First-principles data

Q: What does HSE give for substitutional Ge on the Sb site in tetragonal ordered In0.8Al0.2P0.6Sb0.4 in #119 (site fraction 1/6)?
A: The theoretical gap between the highest occupied and lowest unoccupied levels is 0.000 eV.